Computed values

crystal, system, functional, remark, result
gas-phase oxidative-addition pathway from W(CO)5 + Si2H6 to W(SiH3)2(CO)5, -, ωB97X-D3(BJ), the bond is only partly broken in the product, "r(Si···Si) in the product, broken bond 2.77 angstrom; Mayer index of the scissile Si–Si bond after cleavage, in the product 0.34; d(W–Si) of the new bond in the product 2.62 angstrom; MBO(W–Si) for the new bond in the product 0.61; partial charge on the product's tungsten atom (Hirshfeld scheme) -0.02 e"
wurtzite-type AlN with magnesium substituted on 8.33% and hafnium on 8.33% of the cation sites, "(0001)-oriented film at -3% biaxial strain, single Al40Mg4Hf4N48 special quasirandom structure", PBEsol, not checked against measurements, "longitudinal bulk acoustic wave velocity along the c axis, open circuit 9.48 km s⁻¹"
bare monoclinic ZrO2(-111), "surface Zr atom (bonded to 8 O; 4.6 Å below the adsorbate-free surface's top heavy atom; one of 2 alike) beside reacted F2 (split into 2 × F (on Zr)), coverage 0.75 per nm²", r2SCAN+rVV10, other products may be lower, min. Zr-O bond distance 2.07 angstrom; largest bonded Zr–O distance 2.26 angstrom
"dried a-SiO2 with strained, exposed Si atoms and 1.4 free OH groups per nm²", "O atom (bonded to C, and to Si of the surface) of intact adsorbed MeCHO, at a coverage of 0.69/nm²", r2SCAN+rVV10, "one small patch, and a learned potential made the glass; the surface is metastable, as it has a lower form; at best metastable, as a reacted form is lower", bond length d(O-C) 1.24 angstrom; r(O_ads–Si_surf) 1.84 angstrom; vertical offset Δz from the highest non-H atom of the pre-adsorption surface 0.2 angstrom